DFT results

reaction CH2NH* → CH2N* + H* on Ru/Si-terminated CsCl-type RuSi(110) by r²SCAN+rVV10//rev-vdW-DF2 (remark: not checked against measurements) => ΔE of reaction with adsorbates at infinite separation -0.39 eV
amorphous In-Zn oxide (In:Zn = 2:1), O atom (bonded to 3 In and 1 Zn; to 1 In and 2 Zn without the defect; 2.63 Å from the defect) at interstitial H (charge -1; as H on metal; nearest metals Zn at 1.6 Å, Zn at 1.7 Å, In at 3.0 Å, Zn at 3.3 Å and In at 3.4 Å) by HSE06 on r²SCAN geometries (remark: such values missed their lab check; a learned potential made the glass; usually not the lowest form at this charge; the sign means little, as η is near 1) => ¹⁷O NMR quadrupolar coupling parameter C_Q 2.27 MHz
isolated neutral V–Br atom pair, lowest electronic state found, the interaction energy over the bare nuclei's repulsion by scalar-relativistic r²SCAN (remark: not checked against measurements; r2SCAN's free V atom has a configuration that isn't the lowest in CCSD(T)) => Coulomb screening factor for atoms 0.9 Å apart 0.0144, Coulomb screening factor for atoms 1 Å apart 0.0101, Coulomb screening factor for atoms 1.1 Å apart 0.00711, Coulomb screening factor for atoms 1.2 Å apart 0.00505, Coulomb screening factor for atoms 1.3 Å apart 0.00349, Coulomb screening factor for atoms 1.4 Å apart 0.00234
gas-phase reaction Pt(CO)3(PEt3) → Pt(CO)3 + PEt3 by a collision-limit estimate on ωB97M(2)//PBE0-D3(BJ) (remark: not checked against measurements) => upper-bound log10 k(p→∞) at 200 °C, with k in s⁻¹ 4.5, upper-bound log10 k(p→∞) at 300 °C, with k in s⁻¹ 7.1, upper-bound log10 k(p→∞) at 400 °C, with k in s⁻¹ 9.0
a vacancy of O at the 180° domain wall on (100) in polar orthorhombic (Pca21) ZrO2, with the tetragonal pattern kept and the polar layers in register, charge +2, defect at (0.25, 0.75, 0.25) of the non-polar parent's cell, 3-fold O site, one defect per 51 Å² of wall, wall moving with oxygen staying in its cation tetrahedron by r²SCAN+rVV10 (remark: not checked against measurements; depends on the cell's width) => activation energy for motion of an equal area of pristine domain wall 0.171 eV
gas-phase reaction Mo(O)HBr2 → MoOBr + HBr by ωB97M(2)//PBE0-D3(BJ) (remark: not checked against measurements; the saddle lies below the separated products; the products need a change of spin) => single-step enthalpy barrier at 298 K 219.5 kJ mol⁻¹
gas-phase dissociation Co(allyl)(CO)3 → Co(allyl)(CO)2 + CO by ωB97M-V//ωB97X-D3(BJ) (remark: not checked against measurements) => BDE at 0 K 0.87 eV
gas-phase ion-pair formation e⁻ + SiCl(OMe)2 → SiCl(OMe)⁻ + OCH3⁺ (rearranged) + e⁻ by r²SCAN-D4//ωB97X-D3(BJ) (remark: not checked against measurements) => 0 K thermochemical threshold energy 9.78 eV
(0001)-oriented β-Si3N4 with 6.0 NH2 and 6.0 NH surface species per nm², band of the symmetric C-H stretch of CH3 bonded to Si (2 modes per cell) at the reacting site after the step N-H* + SiMe3Cl → N-SiMe2Cl* + CH4, 1.5 nm² cell by DFT-PBEsol (remark: not checked against measurements; the product may have lower forms; rough, from few k-points) => per-cell infrared absorption intensity summed over x and y in the surface plane 28 km/mol
TaAs in I4_1md, #109, unsupported (001) film with a thickness of 1.76 nm, made, 12 atomic layers, unlike faces with the top one Ta-terminated, 300 K, current along the more conductive in-plane <100> axis by DFT-r2SCAN (remark: not checked against measurements; magnetic here, unlike the bulk, perhaps spuriously) => ballistic-limit G/W 5.52 G₀/nm, Sharvin conductance per unit cross section GSh/A 0.243 ×10¹⁵ S/m², specific ballistic conductance (G/A) divided by its bulk value 5.96, fraction of bulk conductivity at the same constant scattering time 4.49, G↑/(G↑ + G↓) in the ballistic limit (↑ = majority spin) 45 %
Lu4Ni13C4 in Cmmm, r2SCAN structure, axes c < a < b by r²SCAN + SOC + Boltzmann transport with a constant relaxation time (remark: the same calculation in r2SCAN missed its lab check on Hall coefficients for a constant mean free path; a component's sign depends on the scattering that is assumed) => ordinary low-field Hall coefficient RH for B ∥ a at 295 K (negative for electrons) 3.93 ×10⁻¹⁰ m³/C, low-field Hall coefficient R0 for H ∥ b at T = 295 K 9.62 ×10⁻¹⁰ m³/C, normal Hall coefficient at 295 K in a weak magnetic field parallel to c (negative for n-type conduction) 2.13 ×10⁻¹⁰ m³/C, directionally averaged low-field Hall coefficient R0 at T = 295 K 5.22 ×10⁻¹⁰ m³/C
α-cristobalite SiO2(101) with 4.9 F per nm², ligand transfer F* + In(CH3)3 → CH3* + InF(CH3)2, which hands CH3 to a top Si atom (originally bonded to 3 O and 1 F), 1.63 nm² cell by transition-state theory on rev-vdW-DF2//r²SCAN+rVV10 (remark: r2SCAN+rVV10 missed its lab check on barriers) => log10 of the gas-surface reaction rate per open site in s⁻¹ at 1 Torr and 150 °C, gas phase as the initial state -7.7, log10 of the gas-surface reaction rate per open site in s⁻¹ at 1 Torr and 250 °C, gas phase as the initial state -6.4, log10 of the gas-surface reaction rate per open site in s⁻¹ at 1 Torr and 350 °C, gas phase as the initial state -5.4, base-10 logarithm of the forward rate constant in s⁻¹ at 150 °C, with the adsorbed state as the initial state 0.7, base-10 logarithm of the forward rate constant in s⁻¹ at 250 °C, with the adsorbed state as the initial state 2.6, base-10 logarithm of the forward rate constant in s⁻¹ at 350 °C, with the adsorbed state as the initial state 3.9
the reaction IrCl(CO)3(g) + 2 Al(CH3)3(g) → IrAl(s) + Al(CH3)2Cl(g) + 3 CO(g) + 4 CH3(g) by ωB97M-V with measured sublimation enthalpies and rev-vdW-DF2's formation energy of the solid (remark: this method missed its lab check) => reaction enthalpy ΔH at T = 298 K 5.05 eV
GaEt3 adsorbed on amorphous InGaZnO4 with 6.9 OH per nm², coverage 0.86 per nm², intact by r²SCAN+rVV10 (remark: one small patch, and a learned potential made the glass; the surface is metastable, as it has a lower form) => q_ads (Bader, net) -0.06 e, vacuum energy level shift on adsorption 0.25 eV
tungsten replacing one silicon atom in the topmost atomic plane of the cobalt/silicon-terminated (100) surface of CoSi by BEEF-vdW on rescaled rev-vdW-DF2 geometries (remark: the same calculation in rev-vdW-DF2 missed its lab check on pure metals) => segregation energy E_seg with respect to the same type of site at a depth of 4.4 Å (negative if this site is favoured) 0.15 eV
oxidation by aqueous HO2⁻ of the Si–H bond in silicon modeled as a SiH2(SiH3)–H cluster, 3 further explicit waters, etchant at 1 mol/L, multistep oxidation by B3LYP-D4/C-PCM (remark: this method missed its lab check) => rise in G at 25 °C evaluated between the same two points as the ωB97M-V barrier 82.1 kJ mol⁻¹